Simulation summary

La8Rh2Ir3 [C2/m] was studied in DFT-r2SCAN, where its states at the Fermi level per eV per atom of its element (La 5d) equals 0.63, its states at the Fermi level per eV per atom of its element (La 4f) equals 0.064, its states at the Fermi level per eV per atom of its element (Rh 4d) equals 0.15 and its states at the Fermi level per eV per atom of its element (Ir 5d) equals 0.11. Pd3GaSn [P2_1/m] was studied in DFT-r2SCAN, where its permittivity at 633 nm (ε1) equals -6.4 and its permittivity at 633 nm (ε2) equals 17.